K2Ba4Zn5Sn29 [R3]
functional: r2SCAN+rVV10
net spin moment: 0.00 μB/atom

Sc₃Zr₂N₅ [I4/mmm]
functional: r2SCAN+rVV10
net spin moment: 0.00 μB/atom